barium cobalt fluoride BaCoF₅ (C2/m, #12); r2SCAN+U; 5p orbital population per Ba atom (occupied states) 6.0; normalized first moment of the occupied Ba 5p projected density of states about the VBM -9.10 eV; 3d orbital population per Co atom (occupied states) 6.6; normalized first moment of the occupied Co 3d projected density of states about the VBM -4.42 eV; 2p orbital population per F atom (occupied states) 5.7; normalized first moment of the occupied F 2p projected density of states about the VBM -2.09 eV
lanthanum rhodium iridium phosphide La₂Rh₃IrP₄ (P4̄m2, #115); r²SCAN; 5d orbital population per Ir atom (occupied states) 8.0; iridium 5d band centre (filled states only, Fermi level at zero) -3.47 eV; 3p orbital population per P atom (occupied states) 3.5; phosphorus 3p band centre (filled states only, Fermi level at zero) -4.64 eV
Mg-In-Sn compound Mg₃In₄Sn (C2/m, #12); r²SCAN; 5p orbital population per Sn atom (occupied states) 2.9; tin 5p band centre (filled states only, Fermi level at zero) -2.63 eV
Y2PdCu4Ga3 (P-4m2); r²SCAN; 4s orbital population per Ga atom (occupied states) 1.3; gallium 4s band centre (filled states only, Fermi level at zero) -6.76 eV; 4p orbital population per Ga atom (occupied states) 2.6; gallium 4p band centre (filled states only, Fermi level at zero) -2.80 eV
Ce1 Na1 O12 P4 (P2₁/c, #14); r2SCAN+U; 5d orbital population per Ce atom (occupied states) 1.0; normalized first moment of the occupied Ce 5d projected density of states about the VBM -6.22 eV; 4f orbital population per Ce atom (occupied states) 1.2; normalized first moment of the occupied Ce 4f projected density of states about the VBM -0.22 eV; 3p orbital population per P atom (occupied states) 1.0; normalized first moment of the occupied P 3p projected density of states about the VBM -7.66 eV
potassium sodium chromium bromide K₃Na₃CrBr₈ (C2/m, #12); r2SCAN+U+rVV10; 3p orbital population per K atom (occupied states) 6.0; normalized first moment of the occupied K 3p projected density of states about the VBM -13.45 eV; 3d orbital population per Cr atom (occupied states) 4.6; normalized first moment of the occupied Cr 3d projected density of states about the VBM -1.87 eV; 4p orbital population per Br atom (occupied states) 5.7; normalized first moment of the occupied Br 4p projected density of states about the VBM -2.73 eV
PrMg2Cu9 (P63/mmc); r²SCAN; 5d orbital population per Pr atom (occupied states) 2.7; praseodymium 5d band centre (filled states only, Fermi level at zero) -2.80 eV; 3d orbital population per Cu atom (occupied states) 9.8; copper 3d band centre (filled states only, Fermi level at zero) -3.16 eV
silver niobium sulfide AgNbS₄ (P1, #1); r²SCAN; 4d orbital population per Ag atom (occupied states) 9.8; normalized first moment of the occupied Ag 4d projected density of states about the VBM -3.69 eV; 4d orbital population per Nb atom (occupied states) 4.0; 3p orbital population per S atom (occupied states) 4.4; normalized first moment of the occupied S 3p projected density of states about the VBM -3.90 eV